DFT results

## TiAl [P4/mmm], freestanding [110]-oriented nanowire, 1.14 nm in diameter,, Al9Ti9 repeat unit of 18 atoms, indices of the 4-atom cell
r2SCAN meta-GGA results
remark: magnetic here, unlike the bulk, perhaps spuriously
average bond length change upon relaxation from the ideal cut: -0.9 %
maximum transverse internuclear separation d_max in the wire: 10.8 Å

## HfSi2 [Cmcm], freestanding [001]-oriented nanowire, 0.82 nm in diameter,, 12-atom Hf4Si8 repeat unit
r2SCAN meta-GGA results
remark: magnetic here, unlike the bulk, perhaps spuriously
average bond length change upon relaxation from the ideal cut: -1.4 %
maximum transverse internuclear separation d_max in the wire: 7.3 Å

## RhSi [Pnma], freestanding [100]-oriented nanowire, 0.61 nm in diameter,, 12-atom Rh6Si6 repeat unit
r2SCAN meta-GGA results
remark: magnetic here, unlike the bulk, perhaps spuriously
average bond length change upon relaxation from the ideal cut: -3.2 %
maximum transverse internuclear separation d_max in the wire: 5.0 Å